Calculated properties

formula, system, theory, remark, bond length d(C-H) [Å], perpendicular height above the outermost heavy atom of the adsorbate-free substrate [Å]
(101) surface of α-cristobalite SiO2 with a single-silanol density of 4.9 nm⁻², "C atom (in C12H34N4Zr; bonded to 3 H and N; C-N 1.45 Å) of reacted Zr(NEtMe)4 (turned into C12H34N4Zr (with H2 from the slab, on O)), at a coverage of 0.61/nm²", r²SCAN+rVV10, other products may be lower, 1.10, 4.5